amorphous InGaZnO4 with 6.9 OH per nm², Cl atom (bonded to Ta, and to In of the surface) of intact adsorbed TaCl5, coverage 0.86 per nm²
functional: r2SCAN ΔSCF on r2SCAN+rVV10 geometries
remark: not checked against measurements; one small patch, and a learned potential made the glass; the surface is metastable, as it has a lower form; at best metastable, as a reacted form is lower; a bond of the surface opens
core-level Cl 2p3/2 binding-energy shift (relative to Cl bonded to Ta in gaseous TaCl5, 2.27 Å from its heavy neighbour): -2.55 eV
initial-state part of the Cl 2p3/2 shift (relative to Cl bonded to Ta in gaseous TaCl5, 2.27 Å from its heavy neighbour): -1.52 eV
final-state (screening) part of the Cl 2p3/2 shift (relative to Cl bonded to Ta in gaseous TaCl5, 2.27 Å from its heavy neighbour): -1.03 eV